| compound | symmetry | case | method | remark | result |
|---|---|---|---|---|---|
| Ga2Ge2MoTi | No. 2 | - | DFT-r2SCAN | - | net magnetic moment μ 0.00 Bohr magnetons per atom |
| Re5Ge3 | I4/mcm | - | DFT-r2SCAN | - | V/N 14.6 Å³ per atom |
| BiBrCl2S2Se2W2 | No. 1 | - | DFT-r2SCAN | - | V/N 25.9 Å³ per atom |
| Li3Zr2Ir4Te12 | P-3m1 | - | r²SCAN+D4 | - | exfoliation energy normalised by in-plane area 50.0 meV/Å^2; exfoliation energy excluding the vdW contribution 30.7 meV/Å^2 |
| CuHgI3 | No. 20 | - | r²SCAN+rVV10 | - | V/N 34.4 Å³ per atom |
| Fe3Ni5Si | No. 123 | (113) slab | DFT-r2SCAN | - | E_vac − E_F 4.79 eV |
| Cs3FTe | No. 221 | - | r²SCAN+rVV10 | - | calculated density 4.70 g/cc; E_hull (compound itself excluded from the hull) -50 meV per atom; cohesion energy 3.12 eV per atom |
| Ti3Re23Si3 | R3m | - | DFT-r2SCAN | with spin-orbit coupling | E_hull (compound itself excluded from the hull) 41 meV per atom |